quartz (SiO2) (P3221), N-for-O substitution (NO), dopant: N, 16.7%
functional: WC
total magnetic moment per cell: 1 μ_B
maximum spin magnetic moment on a single atom: 0.293 μ_B

CoPdSi2 (P21), (001) surface, 9.2 Å film
functional: GGA-PBEsol
specific surface energy: 1.5 J m-2

AuInNI (C2)
functional: PBE+D3(BJ)
volume: 25 A^3/atom

Ge3Si3N8 (R3), neutral N vacancy (VN) (next to 2 Ge and 1 Si), supercell size: 28 atoms, reference: pure elements
functional: GGA-PBE
E_f: 3.0 eV

Sn2SSe2Te (P3m1)
functional: PBE+D3(BJ)
cell length a: 3.854 Å
c: 11.99 Å

TiHf5N6 (P4/mmm)
functional: r²SCAN
cell length a: 3.163 Å
c: 13.47 Å

Co3Si (P63/mmc), (0001) surface, thickness t = 7.9 Å
functional: DFT-LDA
work function: 5.2 eV

SnHfO4, (010) slab, thickness ≈ 10 Å, indexed as {110} in the underlying tetragonal cell
functional: GGA-PBEsol
ionization potential (IP): 7.0 eV

Ag, (0001) slab, ≈7 Å thick, Ag → Au substitution at the outermost Ag sites
functional: WC+SOC
DOS within ~0.2 eV of E_F: 0.311 states/eV per atom

CaZrTe3 (Pnma)
functional: GGA-PBE
remark: doubtful: the gap is so narrow that the bands may be crossed or inverted
computed E_gap: 0.1 eV

Ga2SeS (P3m1), sheet, 3 layers
functional: DFT-LDA
computed E_gap: 1.3 eV

CSi2 (C2/m), (010) surface, 9.7 Å film
functional: GGA-PBE
work function: 4.5 eV